First-principles data

formula; case; method; remark; ⁶⁷Zn quadrupole coupling C_Q (eQV_zz/h) [MHz]
amorphous form of InGaZnO4; "Zn atom (bonded to 4 O; 4.00 Å from the defect) at an O vacancy (charge 0; the missing O was bonded to 1 In, 1 Ga and 2 Zn; nearest metals In at 1.7 Å, Zn at 1.9 Å, Zn at 2.1 Å, Ga at 2.6 Å and In at 3.3 Å)"; HSE06 on r²SCAN geometries; "such values missed their lab check; a learned potential made the glass"; 16.2